First-principles data

[r2SCAN + T-matrix and Boltzmann transport] 4H-SiC in P63mc, Zn on Si's site, 4H polytype, hexagonal (h) Si site, charge -1, 1 unpaired electron, no free-carrier scattering, 1e20 defects/cm³ (remark: this method missed its lab check on dopants that give free carriers; leaves out scattering by the defect's spin or reorientation; rough, as its electronic state depends on the k-points): average inverse relaxation time for phonon-defect scattering at 2 THz (mass term only) = 0.14 ns⁻¹, average inverse relaxation time for phonon-defect scattering at 3 THz (mass term only) = 0.85 ns⁻¹, average inverse relaxation time for phonon-defect scattering at 4 THz (mass term only) = 3.6 ns⁻¹, average inverse relaxation time for phonon-defect scattering at 6 THz (mass term only) = 56 ns⁻¹, average inverse relaxation time for phonon-defect scattering at 8 THz (mass term only) = 130 ns⁻¹, average inverse relaxation time for phonon-defect scattering at 12 THz (mass term only) = 53 ns⁻¹
[DFT (r2SCAN)] β-gallia, complex formed by N at the O position and Si at the Ga position (N_O–Si_Ga), charge 0, at a 4-fold site of O and a 4-fold site of Ga, Cs symmetry, local vibrational mode: the highest of 4, shared by the defect's N and Si (remark: its lab check passed, but had no case like this): ²⁸Si→³⁰Si isotope shift of the harmonic frequency for the defect's Si atom = -6.8 cm^-1, ν_harm(¹⁵N) − ν_harm(¹⁴N) for isotopic substitution of the defect N = -20.4 cm^-1